Compound & Symmetry & System & Theory & Remark & Result \\
\hline
an isolated pair of neutral P and Nb atoms & - & lowest electronic state found, relative to the separate atoms & scalar-relativistic CCSD(T) & not checked against measurements; less sure, as one determinant describes the pair poorly & pair potential V(r) at r = 1.2 Å 44.27 eV \\
amorphous Si$_3$N$_4$ with surface densities of 4.3 NH$_2$ and 4.3 NH per nm² & - & reaction N-H* + RuCpEt(CO)2 → N-RuEt(CO)2* + CpH (RuCpEt(CO)2 = dicarbonyl(cyclopentadienyl)(ethyl)ruthenium) at a full inhibitor layer of acetylacetone (enol) (bound by Hacac + NH2* → C5H7O2* + NH3; 3.4 per nm²), 1.16 nm² supercell, gas pressure 10 Pa & transition-state theory on HSE06-D3(BJ)//r²SCAN+rVV10 & not checked against measurements; from a constrained structure, not a true saddle; its edge-sharing tetrahedra may be unusually reactive; one patch of a glass that a learned potential made; the final products' energy is unknown; the slab has a lower form; with estimated vibrations & log10(r$_{net}$ / s⁻¹) per site at 150 °C, competing reactions neglected -62.6; log10(r$_{net}$ / s⁻¹) per site at 250 °C, competing reactions neglected -51.0; log10(r$_{net}$ / s⁻¹) per site at 350 °C, competing reactions neglected -43.0 \\
Zn-substituted anatase TiO$_2$ with 1 Zn on the Ti sublattice and 1 vacancy on the O sublattice per 12 f.u. & - & stress-free, lowest-energy arrangement identified & DFT (LDA) & the same calculation in r2SCAN+rVV10 missed its lab check; these methods wrongly put other TiO2 phases below rutile & total energy with respect to the rutile phase -9.2 meV per formula unit \\
one vanadium atom on free-standing monolayer 1H-MoS$_2$ with a vacancy of one molybdenum and three of its sulfur neighbours (cut from the upper face) & - & - & r²SCAN+rVV10 & not checked against measurements; the top is a crossing of two electronic states; leaving the opening costs more & energy barrier for penetration through the sheet from above, measured from the landing site 0.13 eV; through-sheet diffusion barrier from below, starting at the landing site 0.32 eV \\
alpha-alumina & R$\bar{3}$c & Br on the O site (Br$_{O}$), in the q = +1 charge state & DFT-r2SCAN & - & nearest-neighbor Br–Al distance (2 Al atoms) 2.18 Å; Br–Al stretching force constant for the 2 nearest Al neighbors 14.3 eV/Å²; Br–Al distance (3rd to 4th nearest Al atoms) 2.30 Å; Br–Al bond-stretching force constant k (3rd–4th closest Al atoms) 8.5 eV/Å² \\
Mo(321) with adsorbed C2 & - & - & rev-vdW-DF2 & this method missed its lab check & formation energy referenced to gas-phase CH$_4$ and H$_2$ 1.68 eV \\
SiCl$_3$CH$_3$* → CH$_3$* + SiCl$_3$* on Ir(111) & - & - & rev-vdW-DF2 & this method missed its lab check; only an estimate, as no saddle converged & activation energy from the adsorbed reactant 0.58 eV; transition-state energy relative to the gas-phase reactant 0.07 eV \\
low-density a-InGaZnO$_4$ (ρ = 4.75 g/cm³) & - & Ga atom (neighbours O at 1.88, 1.92, 2.00 and 2.01 Å; H at 1.68 Å; nearest metal Zn at 2.77 Å; 1.68 Å from the defect) at interstitial H (charge -1; as H on metal; nearest metals Ga at 1.7 Å, Zn at 1.8 Å, Ga at 3.1 Å, In at 3.4 Å and In at 3.5 Å) & LAK on r²SCAN geometries & such values missed their lab check; a learned potential made the glass; usually not the lowest form at this charge & nuclear quadrupole coupling constant C_Q of ⁷¹Ga 15.8 MHz; electric-field-gradient (EFG) asymmetry η 0.22 \\
ZrO2 & P42/nmc & K on Zr's site, in the growth that favours it most, with chemical potentials relative to the elements of -2.27 eV for K and -8.96 eV for Zr & r²SCAN with HSE06 band edges & not checked against measurements & charge-state -1 formation energy (E$_F$ at the VB maximum) 6.60 eV; charge-state -2 formation energy (E$_F$ at the VB maximum) 8.79 eV; charge-state -3 formation energy (E$_F$ at the VB maximum) 10.02 eV; defect formation energy at mid-gap 1.45 eV \\
OH-terminated m-HfO$_2$($\bar{1}$11) (terminal OH: 2.3 nm⁻², bridging OH: 2.3 nm⁻²) & - & surface Hf atom (bonded to 6 O, and to Cl of the adsorbate; 1.8 Å below the adsorbate-free surface's top heavy atom) beside the adsorbed product of the step O-HfCl3* + H2O → O-HfCl2(OH)* + HCl (earlier: HfCl4 binds at O-H and loses Cl as HCl), adsorbed at an areal density of 0.76/nm² & PBEsol ΔSCF on r²SCAN+rVV10 geometries & its lab check passed, but had no case like this; the product may have lower forms; less sure for a transition metal in a compound & ΔBE(Hf 4f7/2) vs. the substrate peak 0.18 eV \\
bixbyite yttrium oxide & - & Cd on the Y site (Cd$_{Y}$), lattice site of multiplicity 8 and Wyckoff letter a, bonded to 6 O, bond lengths averaging 2.28 Å & DFT-HSE06 & a charge may not be stable; the carriers may be the host's own; the host's gap may be too narrow; not checked against measurements & (3−/−) CTL above the VBM 5.41 eV; (3−/−) CTL below the CBM 0.25 eV \\
the third transition state in the aqueous cleavage of the Si-N bond of Si(NH2)3-NH2 (a cluster model of silicon nitride) by H3PO4 & - & 3 further explicit waters, etchant at 1 mol/L, associative path; at this point: Si-O forms & B3LYP-D4/C-PCM & - & silicon–nitrogen separation along the bond to the leaving group 1.920 Å; unsigned wavenumber of the imaginary mode 181 cm^-1; bond-forming Si–O distance 2.395 Å; angle θ between the incipient bond and the bond to the leaving group (LG) 81 deg \\
rhodium (Rh) & Fm$\bar{3}$m & [011] step on the (100) surface, obtained from the unreconstructed stepped (5 $\bar{1}$ 1) surface with single-layer steps and 6.7 Å terraces & LDA on rescaled PBEsol geometries & the same calculation in r2SCAN+rVV10 missed its lab check & step formation energy E$_{step}$ per unit cell along the step 242 meV; step line energy 91.2 meV/Å \\
clean (111) facet of Cu & - & reaction CH3O3S* → CH3O2S* + O* at a full inhibitor layer of methanesulfonic acid (bound by MeSO3H → CH3SO3* + ½ H2; 5.4 per nm²), surface cell area 1.48 nm² & RPBE//r²SCAN+rVV10 & r2SCAN+rVV10 missed its lab check on layers' densities and losses; other bonds change too; the initial surface has a lower form; the products may lie far above their lowest places & E$_{rxn}$, adsorbed final state 1.17 eV \\
gas-phase dissociative ionization e⁻ + GaBr3(SMe2) → GaBr2(SMe2) + Br⁺ + 2 e⁻ & - & - & ωB97M-V//ωB97X-D3(BJ) & not checked against measurements & thermochemical threshold at 0 K 15.39 eV \\
Ag_Al defect 5.5 Å beneath the Al-terminated (110) surface of γ-TiAl & - & indices in the basis of the four-atom cell's lattice vectors & r²SCAN+rVV10 on rescaled rev-vdW-DF2 geometries & the same calculation in rev-vdW-DF2 missed its lab check on pure metals; the slab may have a lower magnetic state & substitution energy E$_{sub}$ (Ag on the Al site, elemental solid reference states) 1.09 eV \\
detachment of the N,N'-dimethylacetamidinate ligand from Al(Me-amd)Cl* to form AlCl* + Me-amd* on NiAl(110) with a mixed Al–Ni top layer & - & Me-amd: N,N'-dimethylacetamidinate & r²SCAN+rVV10//rev-vdW-DF2 & the same calculation in rev-vdW-DF2 missed its lab check; no saddle was found on the path; the top lies below the separated reactants or products & ΔE$_{max}$ of the proposed path vs. adsorbed reactant 0.45 eV \\
Hf in place of Al at the 180° domain wall on (10-10) in wurtzite AlN & - & the zigzag inversion boundary IDB*, charge +1, one defect per 185 Å² of wall, wall moving held flat & LDA on r²SCAN+rVV10 geometries & not checked against measurements; uncorrected for its images' field, which can attract the wall & migration barrier for the domain-wall step through the defect, easier direction 5.317 eV; activation energy for the domain wall to step through the defect (harder direction) 5.320 eV; overall DW propagation barrier across the defect site (easier direction) 5.819 eV; ΔE$_{barrier}$ for the DW to pass the defect, overall, harder direction 5.819 eV \\
ordered Hf$_{0.5}$Zr$_{0.5}$O$_2$ & Pc & N interstitial defect (N$_{i}$), polar orthorhombic phase, Hf and Zr in alternate (001) planes, charge 0, spin 1/2, about C1 symmetry, nucleus: O with 2 Zr at 2.10 to 2.37 Å and 2 Hf at 2.13 to 2.21 Å, 2.64 Å from the atom with the most spin & PBEsol on HSE06 geometries & - & a$_{iso}$(¹⁷O) -10.4 MHz; anisotropic ¹⁷O hyperfine coupling constant b (A∥ = a + 2b) -3.44 MHz; ¹⁷O quadrupolar coupling constant C$_Q$ -1.11 MHz; site spin magnetisation (Voronoi-cell integration) 0.021 electrons \\
the reaction cyclo[C(CHCH)CHCHCHCHCH]* + O* → cyclo[C(CHC)CHCHCHCHCH]* + OH* on Ru(10-11) & - & - & harmonic transition-state theory on RPBE//rev-vdW-DF2 & - & 200 °C forward rate constant per site at unit coverages, log10(k/s⁻¹) -0.3; 300 °C forward rate constant per site at unit coverages, log10(k/s⁻¹) 2.1; 400 °C forward rate constant per site at unit coverages, log10(k/s⁻¹) 3.7; log10(k$_{rev}$/s⁻¹) at 300 °C, per site at unit coverages 4.2 \\
ferroelectric orthorhombic (Pca2_1) ZrO$_2$(111) sandwiched between short-circuited Al(111) electrodes & - & sharp-interface monodomain model, 6 cation planes, fcc Al strained to the film's in-plane cell, cubic fluorite reference for P & r²SCAN+rVV10 & not checked against measurements & normalized out-of-plane polarization P/P$_{bulk}$ in the middle of the film 107 % \\
OH-terminated amorphous SiO$_2$ (4.1 OH nm⁻²) & - & reaction O-H* + MoCl5 → O-MoCl4* + HCl at a full inhibitor layer of butanoic acid (bound by nPrCOOH + OH* → C4H7O2* + H2O; 3.4 per nm²), less one molecule per cell,, 1.45 nm² supercell, gas pressure 10 Pa & transition-state theory on optB88-vdW//r²SCAN+rVV10 & not checked against measurements; an unconfirmed saddle; one patch of a glass that a learned potential made; the separated products may be too high; the slab has a lower form; with estimated vibrations & log10(r$_{net}$ / s⁻¹) per site at 250 °C, competing reactions neglected 2.7; log10(r$_{net}$ / s⁻¹) per site at 400 °C, competing reactions neglected 2.0; log10(r$_{net}$ / s⁻¹) per site at 550 °C, competing reactions neglected 1.5 \\
a 4-atom Au cluster on bare Ge(100), with buckled dimers (p(2×2)) & - & lowest form found, unreacted with the surface & HSE06+D3(BJ)//r²SCAN+rVV10 & the same calculation in r2SCAN+rVV10 missed its lab check; rests on an intact structure that is metastable against reacting with the surface; the flat form isn't level & E$_b$ = (E$_{slab}$ + n E$_{atom}$ − E$_{cluster}$/slab)/n 3.06 eV; energy cost of dividing into two surface-bound clusters with 2 and 2 atoms 0.73 eV \\
rock salt titanium carbide & - & Ge on the Ti site (Ge$_{Ti}$) & DFT-PBEsol & not checked against measurements & relaxation volume 0.8 Å3; slope of the defect formation energy versus biaxial strain in the (001) plane (tensile positive) -21 meV/%; strain derivative of the defect formation energy under uniaxial tension along [100] -9 meV/% \\